[r2SCAN] BaTa2S6 in C2/m, monoclinic, +2% biaxial strain in the (100) plane: theoretical band gap Eg = 1.46 eV